bare CoSi2(111), ending in a Si-Co-Si trilayer, Br atom (in Br2Si; bonded to Si; one of 2 alike) of reacted SiBr4 (split into Br2Si (on Co and Si) and 2 × Br (on Co and Si)), coverage 0.91 per nm² | RPBE ΔSCF on r²SCAN+rVV10 geometries (remark: its lab check passed, but had no case like this; other products may be lower) | Br 3d5/2 BE (vs. E_F, one-point calibration to experiment): 68.95 eV
silicon (100) surface in the 2×1 reconstruction with one bromine atom bonded to each dimer atom, surface Br atom (bonded to Al of the adsorbate; 2.7 Å above the adsorbate-free surface's top heavy atom) beside reacted AlMe3 (split into C2H6AlBr (with Br from the slab, with no bond to the surface) and CH3 (on Si)), surface concentration Γ = 0.85 nm⁻² | HSE06 ΔSCF on r²SCAN+rVV10 geometries (remark: its lab check passed, but had no case like this; other products may be lower) | E_B(Br 3d5/2) (adsorbate-free surface E_vac = 0, calibrated to one experimental line): 74.34 eV
pristine TiN(100), Br atom (bonded to Si, and to Ti of the surface; one of 4 alike) of intact adsorbed SiBr4, surface concentration Γ = 0.86 nm⁻² | r²SCAN ΔSCF on r²SCAN+rVV10 geometries (remark: its lab check passed, but had no case like this; partly dissociated, with a bond stretched by over 18%; at best metastable, as a reacted form is lower) | Br 3d5/2 BE (vs. E_F, one-point calibration to experiment): 68.68 eV
hydroxylated monoclinic HfO2(-111), with 2.3 terminal OH, 2.3 bridging OH and 2.3 H2O per nm², Br atom (bonded to Hf of the surface; accepting 2 H bonds from O) of reacted HBr (split into Br (on Hf) and H (on O)), coverage 0.76 per nm² | HSE06 ΔSCF on r²SCAN+rVV10 geometries (remark: its lab check passed, but had no case like this; other products may be lower) | E_B(Br 3d5/2) (adsorbate-free surface E_vac = 0, calibrated to one experimental line): 73.30 eV
bare Mo(110), Br atom (in BrSi; bonded to Si) of reacted SiBr4 (split into BrSi (on Mo) and 3 × Br (on Mo)), coverage 0.89 per nm² | PBEsol ΔSCF on r²SCAN+rVV10 geometries (remark: its lab check passed, but had no case like this; other products may be lower; a charge-transfer final state, so the main line may lie higher) | Br 3d5/2 BE (vs. E_F, one-point calibration to experiment): 69.01 eV